crystal & space group & case & method & remark & result \\
\hline
low-density a-InGaZnO$_{4}$ (ρ = 4.75 g/cm³) & - & O atom (of a hydroxyl; neighbours Ga at 1.87 Å (which has 4 O), In at 2.19 Å (6 O), In at 2.60 Å (5 O); H at 0.993 Å; 0.99 Å from the defect) at interstitial H (charge +1; as a hydroxyl; nearest metals Ga at 2.3 Å, Ga at 2.6 Å, In at 2.7 Å, Ga at 2.9 Å and Ga at 3.1 Å) & r2SCAN ΔSCF & a learned potential made the glass; includes a lasting rearrangement of the glass; without the cell's charged background, about 0.2 eV higher per unit of positive charge & core-level O 1s binding-energy shift (relative to its element's mean in the defect-free film) 1.76 eV \\
In-Ga-Zn oxide (amorphous, 3:2:1 metal atomic ratio) & - & O atom (neighbours Ga at 1.83 Å (which has 4 O), In at 2.18 Å (5 O), In at 2.21 Å (5 O); 2.43 Å from the defect) at interstitial H (charge -1; as H on metal; nearest metals Ga at 1.6 Å, In at 2.5 Å, In at 2.7 Å, Ga at 3.2 Å and Ga at 3.3 Å) & r2SCAN ΔSCF & not checked against measurements; a learned potential made the glass; usually not the lowest form at this charge; includes a lasting rearrangement of the glass; without the cell's charged background, about 0.2 eV higher per unit of positive charge & core-level O 1s binding-energy shift (relative to its element's mean in the defect-free film) 0.01 eV \\
amorphous In-Ga-Zn oxide (In:Ga:Zn = 2:1:2) & - & O atom (neighbours Ga at 1.85 Å (which has 4 O), Ga at 1.93 Å (5 O), In at 2.23 Å (5 O); 2.57 Å from the defect) at an O vacancy (charge 0; the missing O was bonded to 1 In, 1 Ga and 1 Zn; nearest metals Zn at 1.7 Å, In at 1.8 Å, Ga at 2.4 Å, Zn at 2.9 Å and In at 3.2 Å) & HSE06 ΔSCF on r2SCAN geometries & not checked against measurements; a learned potential made the glass & core-level O 1s binding-energy shift (relative to its element's mean in the defect-free film) 0.06 eV \\
In-Ga-Zn oxide (amorphous, 5:1:3 metal atomic ratio) & - & O atom (neighbours Ga at 1.83 Å (which has 4 O), Zn at 1.95 Å (4 O), In at 2.04 Å (6 O); 2.49 Å from the defect) at interstitial H (charge -1; as H on metal; nearest metals Zn at 1.6 Å, Zn at 1.7 Å, Zn at 2.9 Å, In at 2.9 Å and Ga at 3.0 Å) & r2SCAN ΔSCF & not checked against measurements; a learned potential made the glass; usually not the lowest form at this charge; without the cell's charged background, about 0.2 eV higher per unit of positive charge & core-level O 1s binding-energy shift (relative to its element's mean in the defect-free film) -0.41 eV \\
Hf$_{0.5}$Zr$_{0.5}$O$_{2}$ on Si(001) with an interfacial SiO$_{2}$ layer & - & O atom (bonded to 1 Si at 1.63 Å, 1 Hf at 2.17 Å and 1 Zr at 2.21 Å; 0.5 Å into the amorphous SiO2 from the SiO2/Hf0.5Zr0.5O2 interface nearest the channel's upper face) in a stack & HSE06 ΔSCF & atoms' shifts narrowly missed their lab check; one small model of the interface & core-level O 1s binding-energy shift (relative to the mean line inside the amorphous SiO2 on the channel's upper face) -0.61 eV \\
amorphous Ga-Zn-O with Ga:Zn = 1:2 & - & O atom (neighbours Zn at 1.87 Å (which has 4 O), Zn at 1.89 Å (4 O), Zn at 2.01 Å (3 O), Zn at 2.16 Å (4 O); 2.58 Å from the defect) at an O vacancy holding one H (charge -1; as H on metal; the missing O was bonded to 2 Ga and 1 Zn; nearest metals Ga at 1.6 Å, Ga at 1.7 Å, Zn at 2.1 Å, Zn at 2.6 Å and Zn at 3.5 Å) & LAK ΔSCF on r2SCAN geometries & not checked against measurements; a learned potential made the glass; metals trap two of the electrons, and in HSE06 such forms are almost never as stable as charge +1; without the cell's charged background, about 0.2 eV higher per unit of positive charge & core-level O 1s binding-energy shift (relative to its element's mean in the defect-free film) -0.49 eV \\
amorphous In-Ga-O with In:Ga = 1:1 & - & O atom (neighbours In at 2.02 Å (which has 6 O), In at 2.15 Å (7 O), In at 2.16 Å (5 O), In at 2.30 Å (4 O); 3.28 Å from the defect) at an O vacancy holding one H (charge -1; as H on metal; the missing O was bonded to 3 In and 1 Ga; nearest metals In at 2.0 Å, Ga at 2.1 Å, In at 2.2 Å, In at 2.4 Å and Ga at 3.2 Å) & LAK ΔSCF on r2SCAN geometries & not checked against measurements; a learned potential made the glass; it may ionize in a larger cell; metals trap two of the electrons, and in HSE06 such forms are almost never as stable as charge +1; without the cell's charged background, about 0.2 eV higher per unit of positive charge & core-level O 1s binding-energy shift (relative to its element's mean in the defect-free film) -0.81 eV \\
a-HfO$_{2}$/a-InGaZnO$_{4}$ stack & - & O atom (bonded to 3 Ga at 1.87 to 1.92 Å; 3.0 Å from the defect's centre; 4.6 Å into the amorphous InGaZnO4 from the interface) at an O vacancy (charge +2; 6.5 Å into the amorphous InGaZnO4 from the interface) in a stack & r2SCAN ΔSCF on HSE06 geometries & atoms' shifts narrowly missed their lab check; one small model of the interface & core-level O 1s binding-energy shift (relative to the same atom without the defect) 0.23 eV \\
amorphous Al2O3 on monolayer MoS2 & - & O atom (bonded to 1 H at 0.97 Å and 2 Al at 1.76 to 1.96 Å; 2.1 Å into the amorphous Al2O3 from the interface) in a stack & HSE06 ΔSCF on HSE06+D3(BJ) geometries & atoms' shifts narrowly missed their lab check; one small model of the interface & core-level O 1s binding-energy shift (relative to the mean line inside the amorphous Al2O3) 1.01 eV \\
In-Ga-Zn oxide (amorphous, 1:3:2 metal atomic ratio) & - & O atom (neighbours Ga at 1.87 Å (which has 4 O), Zn at 2.00 Å (5 O), In at 2.12 Å (5 O)), sample 1, generated by quenching, no defect introduced & LAK ΔSCF on r2SCAN geometries & not checked against measurements; a learned potential made the glass & core-level O 1s binding-energy shift (relative to its element's mean in the defect-free film) -0.10 eV \\
amorphous Ga-Zn-O with Ga:Zn = 1:5 & - & random atom, defects: none & LAK ΔSCF on r2SCAN geometries & not checked against measurements; a learned potential made the glass & core-level O 1s binding-energy shift (relative to its element's mean in the defect-free film, highest of 16 sites) 0.68 eV; scatter (1σ) of the core-level O 1s binding-energy shift (over 16 sites) 0.31 eV; core-level O 1s binding-energy shift (relative to its element's mean in the defect-free film, mean over the 8 sites where it's bonded to 1 Ga and 3 Zn) 0.13 eV; core-level O 1s binding-energy shift (relative to its element's mean in the defect-free film, mean over the 4 sites where it's bonded to 4 Zn) 0.07 eV; core-level Zn 2p binding-energy shift (relative to its element's mean in the defect-free film, mean over 4 sites) 0.29 eV; core-level Zn 2p binding-energy shift (relative to its element's mean in the defect-free film, lowest of 4 sites) -0.13 eV \\
a-Si$_{3}$N$_{4}$ with 4.3 NH$_{2}$ sites and 4.3 NH sites per nm² of surface & - & O atom (bonded to Ru) of intact adsorbed RuO4, θ = 0.86 nm⁻² & HSE06 ΔSCF on r2SCAN+rVV10 geometries & not checked against measurements; one small patch, and a learned potential made the glass; the surface is metastable, as it has a lower form; a bond of the surface opens; less sure, as electrons probably drifted into a level that the hole pulls down; about the mean of a spin-split line & core-level O 1s binding-energy shift (relative to O bonded to Ru in gaseous RuO4) -5.56 eV \\
Mo(110)-(2×1) with 0.5 ML of O in threefold hollow sites & - & O atom (bonded to H and C, and to 2 Mo of the surface) of intact adsorbed iPrOH, θ = 0.89 nm⁻² & PBEsol ΔSCF on r2SCAN+rVV10 geometries & not checked against measurements & core-level O 1s binding-energy shift (relative to O bonded to H and C in gaseous iPrOH, after adding the adsorbate-free surface's work function) 0.21 eV \\
bare Cu(111) & - & O atom (bonded to C, and to Cu of the surface) of intact adsorbed HCOOH, coverage 1.14 per nm² & PBEsol ΔSCF on r2SCAN+rVV10 geometries & not checked against measurements & core-level O 1s binding-energy shift (relative to O bonded to C in gaseous HCOOH, after adding the adsorbate-free surface's work function) -1.81 eV \\
TaN(001)/a-HfO$_{2}$/TaN(001) stack with 4.8 extra O atoms per nm² & - & O atom (bonded to 3 Hf at 2.09 to 2.15 Å; 1.9 Å from the defect's centre; 4.3 Å into the amorphous HfO2 from the electrode's outer plane) at an O vacancy (3.8 Å into the amorphous HfO2 from the electrode's outer plane) in a stack & r2SCAN ΔSCF & atoms' shifts narrowly missed their lab check; one small model of the interface; the stack has a lower, rebuilt form & core-level O 1s binding-energy shift (relative to the same atom without the defect) 0.47 eV \\
zinc-blende SiGe & - & $\mathrm{O_{i}}$-$\mathrm{O_{i}}$, an ordered alloy, charge 0, atom: O with 1 Si at 1.61 Å and 1 Ge at 1.82 Å, part of the defect & r2SCAN ΔSCF & such values missed their lab check; one k-point can split like atoms by about 0.3 eV & core-level O 1s binding-energy shift (relative to interstitial O at charge 0) 0.21 eV; initial-state part of the O 1s shift (relative to interstitial O at charge 0) 0.21 eV; final-state (screening) part of the O 1s shift (relative to interstitial O at charge 0) 0.00 eV \\
In-Ga-Zn oxide (amorphous, 2:1:1 metal atomic ratio) & - & O atom (of a hydroxyl; neighbours Zn at 2.02 Å (which has 4 O), Zn at 2.09 Å (5 O), In at 2.17 Å (6 O); H at 0.996 Å; 1.0 Å from the defect) at interstitial H (charge +1; as a hydroxyl; nearest metals Zn at 2.4 Å, In at 2.6 Å, Zn at 2.6 Å, Ga at 2.7 Å and In at 2.8 Å) & r2SCAN ΔSCF & a learned potential made the glass; includes a lasting rearrangement of the glass; without the cell's charged background, about 0.2 eV higher per unit of positive charge & core-level O 1s binding-energy shift (relative to its element's mean in the defect-free film) 1.03 eV \\
Al-doped HfO$_{2}$/SiO$_{2}$ bilayer on the Si(001) substrate & - & O atom (bonded to 2 Si at 1.59 to 1.66 Å with an angle of 150°; 3.3 Å from the defect's centre; 1.0 Å into the amorphous SiO2 from the Si/SiO2 interface at the channel's upper face) at a Si dangling bond (backed by three Si) (charge -1; 0.3 Å into the Si from the Si/SiO2 interface at the channel's upper face) in a stack & HSE06 ΔSCF & atoms' shifts narrowly missed their lab check; one small model of the interface & core-level O 1s binding-energy shift (relative to the mean line inside the amorphous SiO2 on the channel's upper face without the defect) -1.21 eV \\
W(110) (clean surface) & - & O atom (in ClMoO2; bonded to Mo, and to W of the surface) of the adsorbed product of the step MoO2Cl2 → MoO2Cl* + Cl*, θ = 0.88 nm⁻² & r2SCAN ΔSCF on r2SCAN+rVV10 geometries & not checked against measurements; the product may have lower forms & core-level O 1s binding-energy shift (relative to O bonded to Mo in gaseous MoO2Cl2, after adding the adsorbate-free surface's work function) -3.55 eV; initial-state part of the O 1s shift (relative to O bonded to Mo in gaseous MoO2Cl2, after adding the adsorbate-free surface's work function) -0.56 eV; final-state (screening) part of the O 1s shift (relative to O bonded to Mo in gaseous MoO2Cl2, after adding the adsorbate-free surface's work function) -2.99 eV \\
GaN capped with SiO$_{2}$ on its polar surfaces & - & O atom (bonded to 1 Si at 1.58 Å and 1 Ga at 1.81 Å with an angle of 133°; 2.9 Å from the defect's centre; 3.2 Å into the amorphous SiO2 from the interface at the N face (000-1) of GaN) at interstitial H (charge -1; 4.0 Å into the amorphous SiO2 from the interface at the N face (000-1) of GaN) in a stack & HSE06 ΔSCF & atoms' shifts narrowly missed their lab check; one small model of the interface; atoms move off their sites; not converged with the cell's size & core-level O 1s binding-energy shift (relative to the mean line inside the amorphous SiO2 without the defect) -2.20 eV \\
a-SiO$_{2}$ between two Ru(0001) contacts (1.1 extra O/nm²) & - & O atom (bonded to 2 Si at 1.61 to 1.62 Å with an angle of 146°; 2.5 Å from the defect's centre; 3.5 Å into the amorphous SiO2 from the electrode's outer plane) at F on O's site (2.4 Å into the amorphous SiO2 from the electrode's outer plane) in a stack & LAK ΔSCF on r2SCAN geometries & atoms' shifts narrowly missed their lab check; one small model of the interface; the shift's zero is unsure by a few tenths of an eV & core-level O 1s binding-energy shift (relative to the mean line 3 to 5.5 Å from the metal in the amorphous SiO2 without the defect) 0.56 eV \\
In-Ga-Zn oxide (amorphous, 2:3:1 metal atomic ratio) & - & O atom (neighbours Ga at 1.90 Å (which has 5 O), Ga at 2.01 Å (5 O), In at 2.17 Å (6 O), Ga at 2.19 Å (5 O); 2.4 Å from the defect) at an O vacancy (charge +2; the missing O was bonded to 1 In and 2 Ga; nearest metals In at 2.1 Å, Ga at 2.3 Å, Ga at 2.5 Å, Ga at 2.6 Å and Ga at 3.5 Å) & LAK ΔSCF on r2SCAN geometries & not checked against measurements; a learned potential made the glass; without the cell's charged background, about 0.2 eV higher per unit of positive charge & core-level O 1s binding-energy shift (relative to its element's mean in the defect-free film) 0.02 eV \\
monoclinic zirconium dioxide & P2$_{1}$/c, No. 14 & $\mathrm{Mg_{Zr}}$-$\mathrm{H_{i}}$, charge -1, atom: O with 1 H at 0.99 Å, 2 Zr at 2.16 to 2.26 Å, 1 Mg at 2.24 Å and 1 O at 2.62 Å, 1.0 Å from the defect & HSE06 ΔSCF on r2SCAN geometries & such values missed their lab check & core-level O 1s binding-energy shift (relative to the same site in the perfect crystal) 1.34 eV; core-level O 1s binding-energy shift (relative to the mean over O's sites in the perfect crystal) 1.09 eV \\
hydroxylated monoclinic HfO2(-111), with 2.3 terminal OH and 2.3 bridging OH per nm² & - & O atom (in C13H17HfO; bonded to C and Hf, and to Hf of the surface) of the adsorbed product of the step O-H* + Hf(MeCp)2Me(OMe) → O-Hf(MeCp)2(OMe)* + CH4, coverage 0.76 per nm² & PBEsol ΔSCF on r2SCAN+rVV10 geometries & not checked against measurements; the product may have lower forms & core-level O 1s binding-energy shift (relative to O bonded to C and Hf in gaseous Hf(MeCp)2Me(OMe)) 0.35 eV \\
HfO$_{2}$/SiO$_{2}$/strained-Si$_{0.75}$Ge$_{0.25}$(001) stack (Si in-plane lattice parameter) & - & O atom (bonded to 2 Si at 1.65 to 1.66 Å with an angle of 148°; 1.7 Å from the defect's centre; 0.1 Å into the Si0.75Ge0.25 from the Si0.75Ge0.25/SiO2 interface at the channel's upper face) at a Si dangling bond (backed by one Ge, one O and one Si) (charge 0; spin moment 1 μB; 0.6 Å into the Si0.75Ge0.25 from the Si0.75Ge0.25/SiO2 interface at the channel's upper face) in a stack & PBEsol ΔSCF on HSE06 geometries & atoms' shifts narrowly missed their lab check; one small model of the interface; the alloy is an ordered stand-in; the mean of any spin-split line & core-level O 1s binding-energy shift (relative to the same atom without the defect) -0.15 eV \\
(101)-oriented α-cristobalite SiO$_{2}$ with a single-silanol surface concentration of 4.9 × 10¹⁴ cm⁻² & - & O atom (in C12H29HfO4; bonded to C and Hf; one of 3 alike) of reacted Hf(OiPr)4 (turned into C12H29HfO4 (with H from the slab, on O)), θ = 0.61 nm⁻² & r2SCAN ΔSCF on r2SCAN+rVV10 geometries & not checked against measurements; other products may be lower & core-level O 1s binding-energy shift (relative to O bonded to C and Hf in gaseous Hf(OiPr)4) -0.36 eV; initial-state part of the O 1s shift (relative to O bonded to C and Hf in gaseous Hf(OiPr)4) 0.23 eV; final-state (screening) part of the O 1s shift (relative to O bonded to C and Hf in gaseous Hf(OiPr)4) -0.59 eV \\
monoclinic ZrO2(010) between TiN(001) electrodes with 5.5 more O per nm² & - & O atom (bonded to 1 Ti at 1.93 Å and 2 Zr at 2.04 to 2.17 Å; 1.9 Å into the monoclinic ZrO2(010) from the electrode's outer plane) in a stack & LAK ΔSCF on r2SCAN geometries & atoms' shifts narrowly missed their lab check; one small model of the interface; the shift's zero is unsure by a few tenths of an eV & core-level O 1s binding-energy shift (relative to the mean line 3 to 5.5 Å from the metal in the monoclinic ZrO2(010)) -0.41 eV \\
SiO2 on the polar faces of 4H-SiC (model 3) & - & O atom (bonded to 2 Si at 1.62 to 1.63 Å with an angle of 125°; 5.0 Å into the amorphous SiO2 from the interface at the Si face (0001) of 4H-SiC) in a stack & HSE06 ΔSCF & atoms' shifts narrowly missed their lab check; one small model of the interface & core-level O 1s binding-energy shift (relative to the mean line inside the amorphous SiO2) -0.13 eV \\
amorphous Al2O3 with 7.2 F per nm² & - & O atom (bonded to H and C; donating an H bond to F) of intact adsorbed HCOOH, coverage 0.90 per nm² & r2SCAN ΔSCF on r2SCAN+rVV10 geometries & not checked against measurements; one small patch, and a learned potential made the glass; the surface is metastable, as it has a lower form; less sure, as electrons probably drifted into a level that the hole pulls down & core-level O 1s binding-energy shift (relative to O bonded to H and C in gaseous HCOOH) 0.65 eV; final-state (screening) part of the O 1s shift (relative to O bonded to H and C in gaseous HCOOH) -1.17 eV \\
bare MgO(100) & - & O atom (bonded to C, and to Mg of the surface; accepting an H bond from O) of intact adsorbed acetylacetone (enol), coverage 0.71 per nm² & HSE06 ΔSCF on r2SCAN+rVV10 geometries & not checked against measurements; at best metastable, as a reacted form is lower; less sure, as electrons probably drifted into a level that the hole pulls down & core-level O 1s binding-energy shift (relative to O bonded to C in gaseous Hacac) -0.13 eV \\
amorphous In-Zn-O with In:Zn = 2:1 & - & O atom (neighbours In at 2.14 Å (which has 6 O), In at 2.15 Å (4 O), In at 2.22 Å (6 O); 2.65 Å from the defect) at interstitial H (charge -1; as H on metal; nearest metals Zn at 1.7 Å, In at 1.8 Å, Zn at 3.0 Å, In at 3.2 Å and In at 3.3 Å) & LAK ΔSCF on r2SCAN geometries & not checked against measurements; a learned potential made the glass; usually not the lowest form at this charge; without the cell's charged background, about 0.2 eV higher per unit of positive charge & core-level O 1s binding-energy shift (relative to its element's mean in the defect-free film) 0.06 eV \\
bare NiAl(110) & - & O atom (bonded to C and Si, and to Al of the surface; O-C 1.44 Å, O-Si 1.95 Å, O-surface Al 1.85 Å; one of 2 alike) of intact adsorbed Si(OEt)4, coverage 1.08 per nm² & PBEsol ΔSCF on r2SCAN+rVV10 geometries & not checked against measurements; partly dissociated, with a bond stretched by over 18% & core-level O 1s binding-energy shift (relative to O bonded to C and Si in gaseous Si(OEt)4, after adding the adsorbate-free surface's work function) -1.01 eV \\